Computed values

We ran HSE06-D3(BJ) on r2SCAN+rVV10 geometries on a single CH$_4$ molecule on free-standing monolayer hexagonal BN with a four-ring, pyrene-like nanopore of 16 missing atoms, rimmed by 10 atoms each with one H (side-asymmetric relaxed defect, upper side defined by convention) (remark: r2SCAN+rVV10 missed its lab check on the few such cases measured; the top lies outside the opening, and another way may avoid it; partly strain, at r2SCAN+rVV10's lattice constant) and found that its barrier to pass through the sheet from its physisorption well on the way in from above is 0.077 eV.